DFT results

r2SCAN shifted to the HSE06 gap gives Ca3Si8P14 (space group P21/c) a static refractive index n(0) of 3.09, a high-frequency relative permittivity of 9.56, a refractive index at a wavelength of 589 nm of 3.58, a birefringence Δn at long wavelengths of 0.098, a refractive-index anisotropy at 589 nm of 0.217 and an E_onset (direct absorption, α = 1/μm) of 2.15 eV.
r2SCAN predicts that ZrTi2Sn (space group Cmcm) has an unscreened plasma frequency of 2.44 eV, a root-mean-square Fermi velocity of 3.03 ×10⁵ m/s, a figure of merit ρ_0λ of 27.5 ×10⁻¹⁶ Ω m², a minimum unscreened plasma frequency of 2.10 eV, a maximum plasma frequency of 2.72 eV and a resistivity scaling figure of merit ρλ for the best axis of 20.4 ×10⁻¹⁶ Ω m².